Q: What does PBEsol give for In2Ga3As5 (space group R3m) (biaxially strained by -0.75% in the (0001) plane)?
A: The unit-cell edge length a is 4.092 angstrom, the length of lattice vector c is 50.85 angstrom, the calculated density is 5.495 g/cm^3, the mean distance to the closest neighbouring atom is 2.479 angstrom, the minimum distance from In to its nearest neighbors is 2.569 angstrom and the longest center-to-vertex distance in the In coordination polyhedron is 2.629 angstrom.